Simulation summary

Calculations on a surface Co atom (bonded to 9 Co, and to F of the adsorbate; 0.1 Å above the adsorbate-free surface's top heavy atom; one of 5 alike) beside the adsorbed product of the step MoF6 → MoF5* + F* on adsorbate-free Co(0001) (surface coverage 1.19 nm⁻²) with RPBE ΔSCF on r2SCAN+rVV10 geometries (remark: its lab check passed, but had no case like this; the product may have lower forms; about the mean of a spin-split line) yield a Co 2p3/2 core-level shift with respect to the substrate line of -0.12 eV.

With PBEsol ΔSCF on r2SCAN+rVV10 geometries, we obtain for a surface Co atom (bonded to 7 Si, and to Zn of the adsorbate; 0.6 Å below the adsorbate-free surface's top heavy atom) beside reacted ZnMe2 (split into CH3Zn (on Co) and CH3 (on Si)) on clean CoSi2(111) with the surface stacking sequence Si/Co/Si (surface coverage 0.91 nm⁻²) (remark: its lab check passed, but had no case like this; other products may be lower) a Co 2p3/2 core-level shift with respect to the substrate line of -0.13 eV.